SrYAgTe2Se (Cmcm); r2SCAN+rVV10; distance to the convex hull: 27 meV/atom; cohesion energy: 4.40 eV/atom; ρ_calc: 6.00 g/cm^3; SOC-corrected formation energy: -1.528 eV/atom